First-principles data

1. Mo2C (molybdenum hemicarbide) [P-3m1, No. 164]: GGA-PBEsol lowest ω_opt(Γ) (< 0 if imaginary) 200.9 cm⁻¹
2. ZrV2C [Cmcm, No. 63]: HISS+SOC calculated band gap 0.00 eV
3. Cu2STe [P-4m2, No. 115]: r²SCAN ab-plane ρ × λ 10.89 10⁻¹⁶ Ω m², ρλ figure of merit for c-axis transport 25.09 10⁻¹⁶ Ω m²
4. In3BN2P2 [P-4m2, No. 115], (001)-plane biaxial strain: +1.5%: HSE (remark: without LO-TO splitting) highest phonon wavenumber at q = 0 (without LO–TO splitting) 655 cm⁻¹
5. MnRh2Al3 [P4/mmm, No. 123], (001)-plane biaxial strain: -1.5%: GGA-PBEsol lowest ω_opt(Γ) (< 0 if imaginary) 126.6 cm⁻¹
6. Mn4Zn3GaGe4 [Amm2, No. 38]: r²SCAN average volume per atom 14.9 Å³ per atom
7. AgAu5TaNbS8 [P-4m2]: HSE calculated band gap 1.55 eV
8. Cd2PbZnSTe3 [Amm2, No. 38]: GGA-PBEsol (remark: doubtful: the gap is so narrow that the bands may be crossed or inverted) calculated smallest direct gap 0.284 eV
9. TaNb2HfN4 [Pmm2]: GGA-PBEsol density of states within about 0.2 eV of the Fermi energy 0.383 states/eV per atom, G_VRH 208.5 GPa, isotropic Young's modulus in the Voigt–Reuss–Hill (VRH) scheme 513.6 GPa, ν (Hill average) 0.231, polycrystalline longitudinal sound velocity 7.213 km s⁻¹, isotropic aggregate VS 4.264 km s⁻¹
10. Mg2CdZn2Se5 [I-4m2, No. 119], at the lattice parameters of Mg2CdZn2S5: r²SCAN mean electronic dielectric constant ε∞ 5.433, long-wavelength refractive index n∞ averaged over polarisation directions 2.331, ne − no -0.017
11. Rb4Li4TeSe3 [I4mm]: WC average electron effective mass 0.25 m0
12. NbTi2InB [P4/mmm, No. 123]: TM density of states within about 0.2 eV of the Fermi energy 0.716 states/eV per atom
13. Nb3Rh [Pm-3n], -0.75% biaxial strain in the (001) plane: PET-MAD-S 1.6 (machine-learned potential) (remark: without LO-TO splitting) highest phonon wavenumber at q = 0 (without LO–TO splitting) 295 cm⁻¹
14. FePtRhGe [F-43m, No. 216]: HISS calculated band gap 0.00 eV
15. La2Ag6AlGa3 [P-6m2, No. 187]: GGA-PBEsol calculated band gap 0.00 eV
16. Hg2ZnSeTe2 [I-4m2, No. 119]: TASK harmonic average of the effective mass of holes over crystal directions 0.095 m0
17. Ti2RhSi2 [P4/mbm, No. 127]: GGA-PBEsol average volume per atom 14.3 Å³ per atom
18. K3InBr4 [I4/mmm]: r²SCAN a 6.608 Å, c lattice constant 13.25 Å, mass density 3.167 g/cm^3, average nearest-neighbor distance 3.299 Å, shortest In nearest-neighbour distance 3.304 Å, distance from indium to the furthest atom in its first coordination sphere 3.334 Å
19. Cs2TiF4Cl2 [C2/m], +1.6% biaxial strain in the (001) plane: DSH calculated band gap 8.18 eV
20. MgHgS2 [Cm, No. 8]: HSE calculated band gap 2.35 eV
21. Rb2FeIr3As4 [C222, No. 21]: PET-OMat-S (machine-learned potential) bulk elastic modulus 58 GPa
22. GaAl4P2As3 [I-4m2, No. 119], +0.75% [110] uniaxial strain: r²SCAN (remark: without LO-TO splitting) highest phonon wavenumber at q = 0 (without LO–TO splitting) 438 cm⁻¹
23. InAlSb2 [P-4m2], +1% biaxial strain in the (001) plane: PBEsol+D3 calculated smallest direct gap 0.389 eV
24. Zn6SeTe5 [P3m1, No. 156]: r²SCAN lowest ω_opt(Γ) (< 0 if imaginary) 27.25 cm⁻¹, orientation-averaged phonon thermal conductivity at 300 K 9.223 W/(m·K), 300 K lattice thermal conductivity (LTC) transverse to the c axis 10.00 W/(m·K), average lattice thermal conductivity of the isotopically pure crystal at 300 K 9.532 W/(m·K)